{"compound": "BiSbO2Te2", "space_group": "Cmmm", "system": "at 4.5 GPa", "method": "GGA-PBE", "DOS within ~0.2 eV of EF [states/eV per atom]": 0.331}
{"compound": "Ti2Nb2VN5", "space_group": "I4mm, tetragonal", "system": "biaxially strained by -2% in the (100) plane", "method": "GGA-PBEsol", "remark": "doubtful", "strain energy Es [meV/atom]": 13.49}